Relaxed structures from a DFT study of these cases:
- a 2-atom Sb cluster on bare MgO(100)
- a single Sb adatom on bare MgO(100)
- a 3-atom Sb cluster on bare MgO(100)
- a 4-atom Sb cluster on bare MgO(100)
- a 5-atom Sb cluster on bare MgO(100)
- a 6-atom Sb cluster on bare MgO(100)

They can include metastable forms and reference structures, such as a clean host or a free molecule. Learned potentials proposed many of the starting structures, and made any amorphous part.

A slab (Mg48O48Sb5, net moment 1 μB), relaxed in r2SCAN+rVV10 with the first 32 atoms held:
101
Lattice="11.8655 0 0 0 11.8655 0 0 0 22.7" pbc="T T F"
O 1.465 1.476 2
O 4.431 1.476 2
O 7.398 1.476 2
O 10.364 1.476 2
Mg 2.948 2.96 2.04
Mg 5.915 2.96 2.04
Mg 8.881 2.96 2.04
Mg 11.847 2.96 2.04
O 1.465 4.443 2
O 4.431 4.443 2
O 7.398 4.443 2
O 10.364 4.443 2
Mg 2.948 5.926 2.04
Mg 5.915 5.926 2.04
Mg 8.881 5.926 2.04
Mg 11.847 5.926 2.04
O 1.465 7.409 2
O 4.431 7.409 2
O 7.398 7.409 2
O 10.364 7.409 2
Mg 2.948 8.892 2.04
Mg 5.915 8.892 2.04
Mg 8.881 8.892 2.04
Mg 11.847 8.892 2.04
O 1.465 10.376 2
O 4.431 10.376 2
O 7.398 10.376 2
O 10.364 10.376 2
Mg 2.948 11.859 2.04
Mg 5.915 11.859 2.04
Mg 8.881 11.859 2.04
Mg 11.847 11.859 2.04
Mg 1.465 1.476 4.118
Mg 4.433 1.476 4.119
Mg 7.398 1.476 4.12
Mg 10.364 1.476 4.12
O 2.947 2.961 4.118
O 5.915 2.961 4.119
O 8.882 2.961 4.118
O 11.847 2.959 4.119
Mg 1.463 4.441 4.118
Mg 4.432 4.441 4.118
Mg 7.399 4.441 4.118
Mg 10.364 4.443 4.12
O 2.948 5.926 4.119
O 5.914 5.927 4.119
O 8.881 5.926 4.12
O 11.848 5.926 4.12
Mg 1.464 7.409 4.119
Mg 4.431 7.41 4.114
Mg 7.399 7.41 4.119
Mg 10.364 7.409 4.12
O 2.948 8.891 4.121
O 5.914 8.891 4.122
O 8.882 8.892 4.12
O 11.848 8.892 4.121
Mg 1.464 10.376 4.118
Mg 4.433 10.377 4.117
Mg 7.398 10.377 4.12
Mg 10.364 10.376 4.121
O 2.947 11.859 4.117
O 5.915 11.859 4.121
O 8.882 11.858 4.119
O 11.848 11.858 4.12
Mg 5.917 0.002 6.216
O 1.464 1.476 6.239
O 4.426 1.481 6.231
O 7.402 1.481 6.231
O 10.365 1.477 6.238
Mg 2.948 2.959 6.199
Mg 5.916 2.958 6.202
Mg 8.881 2.959 6.199
Mg 11.846 2.958 6.199
O 1.463 4.441 6.236
O 4.432 4.446 6.238
O 7.399 4.443 6.238
O 10.364 4.443 6.238
Mg 2.939 5.914 6.192
Mg 5.923 5.918 6.193
Mg 8.882 5.925 6.202
Mg 11.845 5.925 6.2
O 1.466 7.407 6.24
O 4.43 7.405 6.237
O 7.397 7.407 6.237
O 10.365 7.409 6.239
Mg 2.938 8.899 6.203
Mg 5.921 8.898 6.207
Mg 8.884 8.89 6.201
Mg 11.846 8.893 6.204
O 1.464 10.379 6.239
O 4.425 10.371 6.219
O 7.406 10.372 6.236
O 10.366 10.376 6.24
Mg 2.947 11.863 6.194
Mg 8.883 11.86 6.2
Mg 11.847 11.86 6.201
Sb 4.073 7.342 9.208
Sb 5.459 11.212 9.33
Sb 6.528 8.643 9.884
Sb 2.988 9.911 9.873
Sb 4.411 8.361 11.832

A slab (Mg48O48Sb5, net moment 1 μB), relaxed in r2SCAN+rVV10 with the first 32 atoms held:
101
Lattice="11.8655 0 0 0 11.8655 0 0 0 22.7" pbc="T T F"
O 1.465 1.476 2
O 4.431 1.476 2
O 7.398 1.476 2
O 10.364 1.476 2
Mg 2.948 2.96 2.04
Mg 5.915 2.96 2.04
Mg 8.881 2.96 2.04
Mg 11.847 2.96 2.04
O 1.465 4.443 2
O 4.431 4.443 2
O 7.398 4.443 2
O 10.364 4.443 2
Mg 2.948 5.926 2.04
Mg 5.915 5.926 2.04
Mg 8.881 5.926 2.04
Mg 11.847 5.926 2.04
O 1.465 7.409 2
O 4.431 7.409 2
O 7.398 7.409 2
O 10.364 7.409 2
Mg 2.948 8.892 2.04
Mg 5.915 8.892 2.04
Mg 8.881 8.892 2.04
Mg 11.847 8.892 2.04
O 1.465 10.376 2
O 4.431 10.376 2
O 7.398 10.376 2
O 10.364 10.376 2
Mg 2.948 11.859 2.04
Mg 5.915 11.859 2.04
Mg 8.881 11.859 2.04
Mg 11.847 11.859 2.04
Mg 1.464 1.475 4.119
Mg 4.432 1.476 4.12
Mg 7.397 1.476 4.122
Mg 10.364 1.475 4.12
O 2.949 2.961 4.122
O 5.914 2.96 4.122
O 8.88 2.961 4.12
O 11.847 2.961 4.123
Mg 1.466 4.442 4.116
Mg 4.432 4.442 4.121
Mg 7.397 4.443 4.121
Mg 10.363 4.442 4.121
O 2.949 5.927 4.121
O 5.915 5.926 4.121
O 8.881 5.926 4.122
O 11.847 5.925 4.121
Mg 1.464 7.411 4.12
Mg 4.433 7.411 4.119
Mg 7.398 7.409 4.121
Mg 10.363 7.41 4.121
O 2.948 8.892 4.121
O 5.915 8.893 4.12
O 8.88 8.891 4.12
O 11.847 8.891 4.121
Mg 1.464 10.376 4.122
Mg 4.432 10.375 4.12
Mg 7.398 10.375 4.121
Mg 10.364 10.376 4.122
O 2.949 11.858 4.119
O 5.915 11.859 4.121
O 8.879 11.859 4.12
O 11.846 11.858 4.123
O 1.472 1.479 6.225
O 4.434 1.474 6.241
O 7.396 1.476 6.244
O 10.353 1.48 6.234
Mg 2.959 2.953 6.21
Mg 5.916 2.959 6.207
Mg 8.875 2.961 6.202
Mg 11.841 2.955 6.21
O 1.466 4.447 6.236
O 4.432 4.445 6.243
O 7.397 4.443 6.243
O 10.364 4.443 6.243
Mg 2.959 5.939 6.196
Mg 5.917 5.927 6.204
Mg 8.879 5.927 6.207
Mg 11.839 5.934 6.2
O 1.464 7.408 6.242
O 4.434 7.412 6.239
O 7.398 7.409 6.242
O 10.363 7.409 6.243
Mg 2.949 8.894 6.204
Mg 5.915 8.893 6.203
Mg 8.88 8.893 6.204
Mg 11.846 8.894 6.206
O 1.469 10.372 6.24
O 4.432 10.375 6.242
O 7.397 10.375 6.242
O 10.36 10.372 6.237
Mg 2.952 11.854 6.197
Mg 5.915 11.858 6.205
Mg 8.879 11.856 6.204
Mg 11.844 11.85 6.22
Sb 1.91 4.682 9.198
Sb 0.171 0.964 9.319
Sb 11.201 3.63 9.847
Sb 2.737 2.035 9.913
Sb 1.441 3.745 11.826

A slab (Mg48O48Sb5, net moment 1 μB), relaxed in PBEsol with the first 32 atoms held:
101
Lattice="11.8655 0 0 0 11.8655 0 0 0 22.7" pbc="T T F"
O 1.465 1.476 2
O 4.431 1.476 2
O 7.398 1.476 2
O 10.364 1.476 2
Mg 2.948 2.96 2.04
Mg 5.915 2.96 2.04
Mg 8.881 2.96 2.04
Mg 11.847 2.96 2.04
O 1.465 4.443 2
O 4.431 4.443 2
O 7.398 4.443 2
O 10.364 4.443 2
Mg 2.948 5.926 2.04
Mg 5.915 5.926 2.04
Mg 8.881 5.926 2.04
Mg 11.847 5.926 2.04
O 1.465 7.409 2
O 4.431 7.409 2
O 7.398 7.409 2
O 10.364 7.409 2
Mg 2.948 8.892 2.04
Mg 5.915 8.892 2.04
Mg 8.881 8.892 2.04
Mg 11.847 8.892 2.04
O 1.465 10.376 2
O 4.431 10.376 2
O 7.398 10.376 2
O 10.364 10.376 2
Mg 2.948 11.859 2.04
Mg 5.915 11.859 2.04
Mg 8.881 11.859 2.04
Mg 11.847 11.859 2.04
Mg 1.468 1.477 4.136
Mg 4.429 1.477 4.132
Mg 7.395 1.476 4.135
Mg 10.366 1.476 4.136
O 2.951 2.957 4.129
O 5.916 2.958 4.13
O 8.881 2.964 4.136
O 11.845 2.962 4.134
Mg 1.472 4.439 4.132
Mg 4.427 4.442 4.136
Mg 7.39 4.435 4.133
Mg 10.369 4.44 4.133
O 2.95 5.923 4.129
O 5.92 5.925 4.131
Mg 1.47 7.409 4.143
Mg 4.426 7.409 4.134
Mg 7.39 7.411 4.139
Mg 10.37 7.412 4.084
O 2.949 8.894 4.129
O 5.919 8.893 4.131
Mg 1.471 10.378 4.135
Mg 4.427 10.376 4.136
Mg 7.391 10.382 4.134
Mg 10.369 10.377 4.148
O 2.951 11.862 4.127
O 5.915 11.859 4.131
O 8.88 11.856 4.134
O 11.845 11.857 4.133
O 8.896 5.943 4.154
O 11.825 5.94 4.155
O 8.896 8.875 4.158
O 11.827 8.878 4.159
Mg 8.879 0.002 6.232
Mg 11.853 -0.001 6.237
Mg 8.873 2.943 6.241
Mg 11.858 2.943 6.246
Mg 2.954 2.955 6.242
Mg 5.908 2.955 6.23
O 1.478 4.426 6.23
Mg 5.899 5.924 6.231
Mg 8.819 5.884 6.23
O 1.463 7.403 6.216
Mg 5.9 8.895 6.231
Mg 8.826 8.943 6.249
O 1.482 10.397 6.235
Mg 2.953 11.862 6.228
Mg 5.908 11.861 6.229
O 1.467 1.475 6.263
O 4.434 1.475 6.265
O 7.397 1.475 6.267
O 10.363 1.477 6.266
O 4.435 4.441 6.263
O 7.388 4.433 6.263
O 10.357 4.454 6.255
Mg 0.045 5.891 6.278
Mg 2.959 5.928 6.256
O 4.437 7.411 6.257
O 7.399 7.407 6.257
Mg 0.046 8.942 6.291
Mg 2.952 8.891 6.253
O 4.433 10.376 6.265
O 7.385 10.386 6.263
O 10.358 10.371 6.268
O 10.357 7.402 6.521
Sb 10.149 7.531 8.766
Sb 10.61 4.795 9.232
Sb 1.412 4.565 9.487
Sb 0.542 8.916 9.517
Sb 2.5 7.058 9.708

A slab (Mg48O48Sb5, net moment 1 μB), relaxed in rev-vdW-DF2 with the first 32 atoms held:
101
Lattice="11.8655 0 0 0 11.8655 0 0 0 22.7" pbc="T T F"
O 1.465 1.476 2
O 4.431 1.476 2
O 7.398 1.476 2
O 10.364 1.476 2
Mg 2.948 2.96 2.04
Mg 5.915 2.96 2.04
Mg 8.881 2.96 2.04
Mg 11.847 2.96 2.04
O 1.465 4.443 2
O 4.431 4.443 2
O 7.398 4.443 2
O 10.364 4.443 2
Mg 2.948 5.926 2.04
Mg 5.915 5.926 2.04
Mg 8.881 5.926 2.04
Mg 11.847 5.926 2.04
O 1.465 7.409 2
O 4.431 7.409 2
O 7.398 7.409 2
O 10.364 7.409 2
Mg 2.948 8.892 2.04
Mg 5.915 8.892 2.04
Mg 8.881 8.892 2.04
Mg 11.847 8.892 2.04
O 1.465 10.376 2
O 4.431 10.376 2
O 7.398 10.376 2
O 10.364 10.376 2
Mg 2.948 11.859 2.04
Mg 5.915 11.859 2.04
Mg 8.881 11.859 2.04
Mg 11.847 11.859 2.04
Mg 4.43 1.477 4.149
O 2.951 2.957 4.146
O 5.916 2.959 4.149
O 11.846 2.961 4.148
O 2.95 5.924 4.145
O 5.92 5.925 4.149
Mg 10.369 7.411 4.087
O 2.949 8.893 4.146
O 5.919 8.893 4.15
O 2.951 11.862 4.145
O 5.915 11.859 4.149
O 11.845 11.857 4.149
Mg 1.468 1.477 4.152
Mg 7.395 1.476 4.152
Mg 10.366 1.477 4.151
O 8.88 2.963 4.151
Mg 1.472 4.44 4.151
Mg 4.428 4.441 4.153
Mg 7.391 4.436 4.15
Mg 10.369 4.44 4.154
O 8.896 5.945 4.171
O 11.825 5.942 4.17
Mg 1.469 7.408 4.162
Mg 4.426 7.409 4.151
Mg 7.39 7.41 4.158
O 8.896 8.875 4.176
O 11.826 8.877 4.174
Mg 1.471 10.379 4.151
Mg 4.428 10.376 4.153
Mg 7.391 10.381 4.152
Mg 10.368 10.378 4.165
O 8.88 11.855 4.152
Mg 8.88 0.002 6.27
Mg 11.853 0 6.272
O 1.466 1.476 6.295
O 4.433 1.476 6.296
O 7.397 1.476 6.298
O 10.364 1.478 6.295
Mg 8.878 2.948 6.274
Mg 11.854 2.949 6.277
Mg 2.952 2.957 6.276
Mg 5.909 2.956 6.269
O 1.476 4.428 6.261
O 4.434 4.442 6.294
O 7.391 4.435 6.297
O 10.358 4.453 6.275
Mg 0.035 5.888 6.311
Mg 2.955 5.926 6.287
Mg 5.901 5.924 6.27
Mg 8.831 5.885 6.268
O 1.459 7.402 6.252
O 4.435 7.409 6.288
O 7.402 7.407 6.289
Mg 0.04 8.936 6.313
Mg 2.951 8.89 6.287
Mg 5.9 8.893 6.271
Mg 8.831 8.938 6.286
O 1.48 10.393 6.262
O 4.432 10.376 6.296
O 7.387 10.384 6.296
O 10.359 10.369 6.297
Mg 2.951 11.862 6.266
Mg 5.909 11.861 6.268
O 10.36 7.405 6.579
Sb 10.175 7.548 8.872
Sb 10.783 4.843 9.437
Sb 0.541 9.078 9.573
Sb 1.614 4.746 9.699
Sb 2.606 7.321 9.835

A slab (Mg48O48Sb5, net moment 1 μB), relaxed in PBEsol with the first 32 atoms held:
101
Lattice="11.8655 0 0 0 11.8655 0 0 0 22.7" pbc="T T F"
O 1.465 1.476 2
O 4.431 1.476 2
O 7.398 1.476 2
O 10.364 1.476 2
Mg 2.948 2.96 2.04
Mg 5.915 2.96 2.04
Mg 8.881 2.96 2.04
Mg 11.847 2.96 2.04
O 1.465 4.443 2
O 4.431 4.443 2
O 7.398 4.443 2
O 10.364 4.443 2
Mg 2.948 5.926 2.04
Mg 5.915 5.926 2.04
Mg 8.881 5.926 2.04
Mg 11.847 5.926 2.04
O 1.465 7.409 2
O 4.431 7.409 2
O 7.398 7.409 2
O 10.364 7.409 2
Mg 2.948 8.892 2.04
Mg 5.915 8.892 2.04
Mg 8.881 8.892 2.04
Mg 11.847 8.892 2.04
O 1.465 10.376 2
O 4.431 10.376 2
O 7.398 10.376 2
O 10.364 10.376 2
Mg 2.948 11.859 2.04
Mg 5.915 11.859 2.04
Mg 8.881 11.859 2.04
Mg 11.847 11.859 2.04
Mg 1.465 1.476 4.133
Mg 4.433 1.476 4.133
Mg 7.398 1.476 4.135
Mg 10.364 1.476 4.134
O 2.948 2.961 4.132
O 5.915 2.961 4.133
O 8.882 2.96 4.132
O 11.847 2.959 4.132
Mg 1.463 4.441 4.132
Mg 4.432 4.441 4.133
Mg 7.399 4.441 4.133
Mg 10.364 4.443 4.134
O 2.949 5.926 4.133
O 5.914 5.927 4.134
O 8.881 5.926 4.134
O 11.848 5.926 4.133
Mg 1.464 7.409 4.134
Mg 4.431 7.411 4.13
Mg 7.399 7.41 4.134
Mg 10.364 7.409 4.135
O 2.948 8.891 4.136
O 5.914 8.89 4.138
O 8.882 8.892 4.134
O 11.848 8.892 4.135
Mg 1.464 10.376 4.133
Mg 4.433 10.377 4.131
Mg 7.397 10.377 4.135
Mg 10.364 10.376 4.135
O 2.947 11.859 4.132
O 5.915 11.859 4.136
O 8.882 11.858 4.133
O 11.848 11.858 4.134
Mg 5.918 0.002 6.245
Mg 2.947 2.959 6.225
Mg 5.916 2.958 6.228
Mg 8.882 2.959 6.225
Mg 11.846 2.958 6.225
Mg 2.938 5.914 6.219
Mg 5.923 5.918 6.221
Mg 8.883 5.925 6.228
Mg 11.845 5.924 6.226
Mg 2.937 8.899 6.233
Mg 5.921 8.899 6.238
Mg 8.885 8.89 6.228
Mg 11.845 8.893 6.23
O 4.425 10.372 6.246
Mg 2.947 11.864 6.222
Mg 8.883 11.861 6.226
Mg 11.847 11.86 6.228
O 1.464 1.476 6.269
O 4.426 1.482 6.261
O 7.403 1.481 6.261
O 10.365 1.477 6.269
O 1.462 4.44 6.266
O 4.432 4.445 6.268
O 7.399 4.442 6.268
O 10.364 4.443 6.269
O 1.465 7.407 6.27
O 4.43 7.404 6.271
O 7.397 7.407 6.268
O 10.365 7.409 6.27
O 1.463 10.379 6.27
O 7.407 10.373 6.264
O 10.366 10.376 6.27
Sb 4.069 7.341 9.216
Sb 5.443 11.192 9.346
Sb 6.515 8.639 9.919
Sb 2.98 9.901 9.897
Sb 4.393 8.345 11.85

A slab (Mg48O48Sb5, net moment 1 μB), relaxed in rev-vdW-DF2 with the first 32 atoms held:
101
Lattice="11.8655 0 0 0 11.8655 0 0 0 22.7" pbc="T T F"
O 1.465 1.476 2
O 4.431 1.476 2
O 7.398 1.476 2
O 10.364 1.476 2
Mg 2.948 2.96 2.04
Mg 5.915 2.96 2.04
Mg 8.881 2.96 2.04
Mg 11.847 2.96 2.04
O 1.465 4.443 2
O 4.431 4.443 2
O 7.398 4.443 2
O 10.364 4.443 2
Mg 2.948 5.926 2.04
Mg 5.915 5.926 2.04
Mg 8.881 5.926 2.04
Mg 11.847 5.926 2.04
O 1.465 7.409 2
O 4.431 7.409 2
O 7.398 7.409 2
O 10.364 7.409 2
Mg 2.948 8.892 2.04
Mg 5.915 8.892 2.04
Mg 8.881 8.892 2.04
Mg 11.847 8.892 2.04
O 1.465 10.376 2
O 4.431 10.376 2
O 7.398 10.376 2
O 10.364 10.376 2
Mg 2.948 11.859 2.04
Mg 5.915 11.859 2.04
Mg 8.881 11.859 2.04
Mg 11.847 11.859 2.04
Mg 1.464 1.477 4.15
O 2.947 2.961 4.15
O 8.882 2.96 4.15
Mg 1.463 4.441 4.149
Mg 4.432 4.441 4.149
Mg 7.399 4.441 4.149
Mg 4.431 7.41 4.146
Mg 1.464 10.376 4.15
Mg 4.433 10.377 4.148
O 2.946 11.859 4.148
Mg 4.433 1.476 4.15
Mg 7.398 1.475 4.152
Mg 10.364 1.476 4.151
O 5.915 2.961 4.15
O 11.847 2.959 4.15
Mg 10.364 4.443 4.151
O 2.948 5.926 4.151
O 5.914 5.927 4.151
O 8.881 5.926 4.152
O 11.847 5.926 4.151
Mg 1.464 7.409 4.15
Mg 7.399 7.41 4.151
Mg 10.364 7.409 4.151
O 2.947 8.89 4.152
O 5.915 8.89 4.153
O 8.882 8.892 4.151
O 11.848 8.892 4.153
Mg 7.398 10.377 4.152
Mg 10.364 10.376 4.152
O 5.916 11.859 4.153
O 8.882 11.858 4.15
O 11.847 11.858 4.152
Mg 5.917 0 6.284
O 1.464 1.476 6.3
O 4.426 1.482 6.293
O 7.402 1.48 6.293
O 10.365 1.476 6.3
Mg 2.947 2.959 6.263
Mg 5.916 2.958 6.266
Mg 8.881 2.959 6.263
Mg 11.846 2.958 6.263
O 1.463 4.441 6.297
O 4.432 4.445 6.3
O 7.399 4.443 6.3
O 10.364 4.443 6.3
Mg 2.939 5.914 6.255
Mg 5.923 5.918 6.256
Mg 8.882 5.925 6.266
Mg 11.845 5.925 6.264
O 1.466 7.407 6.301
O 4.43 7.405 6.303
O 7.397 7.407 6.3
O 10.365 7.409 6.301
Mg 2.938 8.899 6.268
Mg 5.921 8.898 6.272
Mg 8.884 8.891 6.264
Mg 11.846 8.893 6.268
O 1.464 10.378 6.302
O 4.425 10.371 6.278
O 7.406 10.372 6.297
O 10.366 10.375 6.302
Mg 2.947 11.863 6.257
Mg 8.882 11.86 6.264
Mg 11.847 11.86 6.266
Sb 4.053 7.364 9.316
Sb 5.449 11.258 9.441
Sb 6.526 8.675 10.012
Sb 2.957 9.954 9.984
Sb 4.383 8.39 11.964

A slab (Mg48O48Sb6), relaxed in r2SCAN+rVV10 with the first 32 atoms held:
102
Lattice="11.8655 0 0 0 11.8655 0 0 0 22.7" pbc="T T F"
O 1.465 1.476 2
O 4.431 1.476 2
O 7.398 1.476 2
O 10.364 1.476 2
Mg 2.948 2.96 2.04
Mg 5.915 2.96 2.04
Mg 8.881 2.96 2.04
Mg 11.847 2.96 2.04
O 1.465 4.443 2
O 4.431 4.443 2
O 7.398 4.443 2
O 10.364 4.443 2
Mg 2.948 5.926 2.04
Mg 5.915 5.926 2.04
Mg 8.881 5.926 2.04
Mg 11.847 5.926 2.04
O 1.465 7.409 2
O 4.431 7.409 2
O 7.398 7.409 2
O 10.364 7.409 2
Mg 2.948 8.892 2.04
Mg 5.915 8.892 2.04
Mg 8.881 8.892 2.04
Mg 11.847 8.892 2.04
O 1.465 10.376 2
O 4.431 10.376 2
O 7.398 10.376 2
O 10.364 10.376 2
Mg 2.948 11.859 2.04
Mg 5.915 11.859 2.04
Mg 8.881 11.859 2.04
Mg 11.847 11.859 2.04
Mg 1.465 1.476 4.122
Mg 4.43 1.476 4.117
Mg 7.4 1.476 4.116
Mg 10.364 1.476 4.121
O 2.951 2.96 4.127
O 5.913 2.96 4.121
O 8.882 2.96 4.12
O 11.846 2.959 4.12
Mg 1.464 4.443 4.122
Mg 4.43 4.443 4.119
Mg 7.399 4.444 4.117
Mg 10.364 4.444 4.121
O 2.949 5.926 4.124
O 5.914 5.927 4.119
O 8.882 5.927 4.12
O 11.847 5.927 4.12
Mg 1.464 7.409 4.122
Mg 4.43 7.41 4.121
Mg 7.399 7.41 4.12
Mg 10.364 7.409 4.121
O 2.948 8.892 4.122
O 5.914 8.892 4.122
O 8.881 8.892 4.12
O 11.847 8.892 4.121
Mg 1.464 10.376 4.122
Mg 4.429 10.375 4.121
Mg 7.4 10.374 4.119
Mg 10.364 10.376 4.122
O 2.949 11.859 4.124
O 5.914 11.857 4.118
O 8.881 11.858 4.12
O 11.847 11.858 4.121
O 1.46 1.476 6.234
O 4.442 1.471 6.238
O 7.399 1.473 6.226
O 10.362 1.476 6.243
Mg 2.937 2.961 6.221
Mg 5.926 2.962 6.206
Mg 8.885 2.96 6.205
Mg 11.845 2.96 6.202
O 1.459 4.444 6.232
O 4.44 4.448 6.242
O 7.401 4.446 6.224
O 10.363 4.443 6.243
Mg 2.94 5.932 6.212
Mg 5.92 5.937 6.195
Mg 8.883 5.928 6.206
Mg 11.846 5.927 6.205
O 1.463 7.411 6.241
O 4.432 7.409 6.246
O 7.398 7.411 6.24
O 10.364 7.41 6.241
Mg 2.946 8.892 6.207
Mg 5.915 8.892 6.206
Mg 8.882 8.892 6.204
Mg 11.846 8.892 6.205
O 1.463 10.374 6.241
O 4.432 10.375 6.244
O 7.398 10.374 6.24
O 10.364 10.375 6.242
Mg 5.921 11.846 6.189
Mg 2.939 11.851 6.214
Mg 8.884 11.856 6.208
Mg 11.845 11.858 6.205
Sb 3.761 1.454 9.275
Sb 3.669 4.309 9.324
Sb 6.659 1.537 9.505
Sb 6.562 4.39 9.546
Sb 3.463 2.83 11.789
Sb 6.334 2.919 12.003

A slab (Mg48O48Sb6), relaxed in r2SCAN+rVV10 with the first 32 atoms held:
102
Lattice="11.8655 0 0 0 11.8655 0 0 0 22.7" pbc="T T F"
O 1.465 1.476 2
O 4.431 1.476 2
O 7.398 1.476 2
O 10.364 1.476 2
Mg 2.948 2.96 2.04
Mg 5.915 2.96 2.04
Mg 8.881 2.96 2.04
Mg 11.847 2.96 2.04
O 1.465 4.443 2
O 4.431 4.443 2
O 7.398 4.443 2
O 10.364 4.443 2
Mg 2.948 5.926 2.04
Mg 5.915 5.926 2.04
Mg 8.881 5.926 2.04
Mg 11.847 5.926 2.04
O 1.465 7.409 2
O 4.431 7.409 2
O 7.398 7.409 2
O 10.364 7.409 2
Mg 2.948 8.892 2.04
Mg 5.915 8.892 2.04
Mg 8.881 8.892 2.04
Mg 11.847 8.892 2.04
O 1.465 10.376 2
O 4.431 10.376 2
O 7.398 10.376 2
O 10.364 10.376 2
Mg 2.948 11.859 2.04
Mg 5.915 11.859 2.04
Mg 8.881 11.859 2.04
Mg 11.847 11.859 2.04
Mg 1.466 1.478 4.121
Mg 4.431 1.478 4.122
Mg 7.398 1.478 4.117
Mg 10.364 1.478 4.116
O 2.949 2.959 4.123
O 5.915 2.959 4.124
O 8.881 2.957 4.127
O 11.847 2.959 4.125
Mg 1.465 4.443 4.123
Mg 4.431 4.443 4.122
Mg 7.398 4.442 4.124
Mg 10.364 4.442 4.125
O 2.948 5.926 4.122
O 5.915 5.926 4.123
O 8.881 5.926 4.122
O 11.847 5.926 4.123
Mg 1.464 7.409 4.122
Mg 4.431 7.409 4.121
Mg 7.398 7.41 4.122
Mg 10.364 7.409 4.123
O 2.948 8.893 4.121
O 5.914 8.892 4.12
O 8.881 8.892 4.12
O 11.848 8.892 4.121
Mg 1.467 10.373 4.119
Mg 4.43 10.374 4.12
Mg 7.397 10.374 4.116
Mg 10.364 10.373 4.115
O 2.949 11.86 4.123
O 5.913 11.86 4.119
O 8.881 11.859 4.12
O 11.849 11.858 4.117
O 1.465 1.475 6.245
O 4.432 1.476 6.247
O 7.394 1.466 6.24
O 10.369 1.463 6.235
Mg 2.949 2.962 6.208
Mg 5.909 2.969 6.215
Mg 8.88 2.97 6.224
Mg 11.855 2.968 6.217
O 1.467 4.444 6.242
O 4.43 4.444 6.242
O 7.398 4.446 6.236
O 10.364 4.444 6.239
Mg 2.948 5.926 6.205
Mg 5.912 5.931 6.203
Mg 8.879 5.926 6.206
Mg 11.848 5.927 6.207
O 1.466 7.409 6.243
O 4.431 7.41 6.241
O 7.397 7.412 6.244
O 10.363 7.411 6.245
Mg 2.949 8.891 6.205
Mg 5.912 8.892 6.207
Mg 8.88 8.888 6.207
Mg 11.85 8.889 6.209
O 1.465 10.375 6.242
O 4.431 10.376 6.242
O 7.395 10.376 6.225
O 10.367 10.376 6.226
Mg 8.879 11.849 6.201
Mg 2.949 11.859 6.207
Mg 5.904 11.855 6.194
Mg 11.861 11.854 6.188
Sb 10.387 2.012 9.292
Sb 7.53 2.105 9.346
Sb 10.305 10.972 9.489
Sb 7.454 11.066 9.53
Sb 9.016 2.262 11.812
Sb 8.921 11.254 11.995

A slab (Mg48O48Sb6), relaxed in r2SCAN+rVV10 with the first 32 atoms held:
102
Lattice="11.8655 0 0 0 11.8655 0 0 0 22.7" pbc="T T F"
O 1.465 1.476 2
O 4.431 1.476 2
O 7.398 1.476 2
O 10.364 1.476 2
Mg 2.948 2.96 2.04
Mg 5.915 2.96 2.04
Mg 8.881 2.96 2.04
Mg 11.847 2.96 2.04
O 1.465 4.443 2
O 4.431 4.443 2
O 7.398 4.443 2
O 10.364 4.443 2
Mg 2.948 5.926 2.04
Mg 5.915 5.926 2.04
Mg 8.881 5.926 2.04
Mg 11.847 5.926 2.04
O 1.465 7.409 2
O 4.431 7.409 2
O 7.398 7.409 2
O 10.364 7.409 2
Mg 2.948 8.892 2.04
Mg 5.915 8.892 2.04
Mg 8.881 8.892 2.04
Mg 11.847 8.892 2.04
O 1.465 10.376 2
O 4.431 10.376 2
O 7.398 10.376 2
O 10.364 10.376 2
Mg 2.948 11.859 2.04
Mg 5.915 11.859 2.04
Mg 8.881 11.859 2.04
Mg 11.847 11.859 2.04
Mg 1.468 1.482 4.132
Mg 4.436 1.486 4.128
Mg 7.401 1.49 4.115
Mg 10.358 1.488 4.114
O 2.943 2.953 4.112
O 5.92 2.959 4.112
O 8.884 2.962 4.111
O 11.844 2.957 4.113
Mg 1.467 4.442 4.119
Mg 4.433 4.442 4.117
Mg 7.395 4.442 4.114
Mg 10.361 4.442 4.116
O 2.945 5.932 4.109
O 5.92 5.93 4.107
O 8.883 5.925 4.109
O 11.84 5.924 4.107
Mg 1.464 7.401 4.123
Mg 4.432 7.401 4.126
Mg 7.402 7.397 4.114
Mg 10.357 7.398 4.112
O 5.899 8.91 4.131
O 8.881 8.889 4.108
O 11.862 8.91 4.131
Mg 1.47 10.376 4.097
Mg 4.427 10.376 4.098
Mg 7.401 10.377 4.116
Mg 10.36 10.376 4.115
O -0.001 11.844 4.135
O 5.898 11.84 4.133
O 8.884 11.861 4.107
O 2.948 8.927 4.177
O 2.947 11.824 4.18
Mg 5.976 0.047 6.21
Mg 11.787 0.046 6.205
O 1.443 1.486 6.216
O 4.453 1.484 6.185
O 7.42 1.479 6.203
O 10.354 1.485 6.225
Mg 2.954 2.98 6.22
Mg 5.915 2.977 6.242
Mg 8.878 2.965 6.21
Mg 11.845 2.974 6.201
O 1.461 4.441 6.228
O 4.419 4.45 6.188
O 10.364 4.443 6.227
O 7.407 4.451 6.205
Mg 2.948 5.911 6.221
Mg 5.91 5.916 6.208
Mg 8.88 5.921 6.201
Mg 11.844 5.911 6.195
O 1.43 7.393 6.181
O 4.46 7.401 6.19
O 7.413 7.404 6.218
O 10.349 7.4 6.221
Mg 5.976 8.84 6.201
Mg 11.784 8.835 6.199
Mg 8.879 8.892 6.194
O 7.402 10.375 6.205
O 10.361 10.375 6.202
Mg 8.88 11.86 6.193
Mg 2.958 0.105 6.321
Mg 2.947 8.772 6.316
O 1.452 10.381 6.478
O 4.449 10.374 6.494
Sb 1.1 10.355 8.711
Sb 4.77 10.272 8.762
Sb 6.332 4.455 9.284
Sb 2.841 8.326 9.378
Sb 5.704 2.008 9.451
Sb 3.07 0.457 9.553
